When ordered Al<sub>0.875</sub>In<sub>0.125</sub>N in P3m1, #156 is calculated with LDA (remark: doubtful: it includes the strain energy of another functional's geometry), the E<sub>mix</sub> (ref. InN and AlN, both P63mc) is 35.14 meV per atom.